First-principles data

Crystal, Symmetry, System, Method, Remark, Result, observed
Rb2MoWBr12, R-3m, -, DFT (LDA), -, density of states within about 0.4 eV of the Fermi energy 0.580 states/eV per atom; spin polarization near the Fermi level 51.65 %; maximum site-projected spin moment 1.135 μ_B, -
Rb2MgCl2I2, I4/mmm, "(100) surface, 5.1 Å film", DFT-r2SCAN, -, electron affinity (EA) 1.7 eV, -
FeSi2, "P4_2/mnm, no. 136", -, DFT-r2SCAN, -, lattice parameter a 5.587 Å; c-axis lattice parameter 2.788 Å; mass per unit volume 4.274 g cm⁻³; average nearest-neighbor distance 2.212 Å; mean separation ⟨d⟩ between silicon and its 3 closest neighbors 2.223 Å, "FeSi2 (β, orthorhombic, Cmce): density = 4.93 g/cm³ (X-ray)"
YRuCo2Ga4(10-10), "R-3m, no. 166", 3.5 Å thick layer, DFT-PBEsol, -, magnetic moment 0.2 μB/atom, -
Sr2Ag2In(101), "P4/mbm, no. 127", 9.4 Å thick layer, DFT-r2SCAN, -, average nearest-neighbor distance 2.961 Å; height difference between the highest and lowest nuclei in the film 8.876 Å; closest atom–atom distance 2.730 Å, -
Ir8Ni3, C2/m, "(001) surface, 9.3 Å film", optB88-vdW, -, work function Φ 4.6 eV, -
Ca2MgPd4Sb3, P-4m2, "Cd substituting for Ca, 1 in 8", DFT-HSE06, -, density of states within about 0.4 eV of the Fermi energy 0.383 states/eV per atom, -
TaNb2N3, "P-3m1, no. 164", "neutral nitrogen vacancy (site 1 of 4), supercell of 48 atoms", DFT-PBEsol, -, density of states within about 0.4 eV of the Fermi energy 0.277 states/eV per atom, -
MgMn2O8, -, 2D sheet, HISS, -, electron affinity (EA) 6.5 eV, -
Cd5Hg2ZnS8, P1, "neutral Hg-on-Cd antisite (site 4 of 5), 32-atom cell", DFT-HSE06, -, "avg. 1NN radial relaxation around the defect (+ outward, − inward) 0.013 Å; maximum host-atom displacement 0.014 Å", -
SrO4Cl2, -, 2D sheet, DFT-PBEsol, -, electron affinity (EA) 2.0 eV, -
SrSnS2(010), "P2_1/m, no. 11", 8.3 Å thick layer, DFT-PBEsol, -, average nearest-neighbor distance 2.691 Å; height difference between the highest and lowest nuclei in the film 7.618 Å; closest atom–atom distance 2.551 Å, -
MgCN2(110), "I-42d, no. 122", 12.6 Å thick layer, HISS, "doubtful: the cells may differ in a second way, such as a distortion that only some of them made, so their differences needn't come from the stated change", calculated lowest direct bandgap 6.007 eV, -
Zn3S2Te, "P6_3mc, no. 186", -, DFT-HSE06, -, calculated bandgap 1.2 eV, -
L12 CrPt3(311), -, 7.0 Å thick layer, DFT-HSE06, -, density of states within about 0.2 eV of the Fermi energy 0.517 states/eV per atom; spin polarization near the Fermi level 7.29 %, -
Al2TeSe4, "I4/m, no. 87", -, DFT (LDA), -, incompressibility 29 GPa, -